Sr2Pd3Sn2 (space group C2/m) was studied in DFT-r2SCAN, where its reflectivity at 450 nm equals 41 %, its reflectivity at 550 nm equals 47 %, its reflectivity at 633 nm equals 52 % and its reflectivity at 650 nm equals 53 %.
Within DFT-r2SCAN, ScPd4Ga (space group C2/m, no. 12) is found to have a reflectivity at 450 nm of 48 %, a reflectivity at 550 nm of 52 %, a reflectivity at 633 nm of 54 % and a reflectivity at 650 nm of 53 %.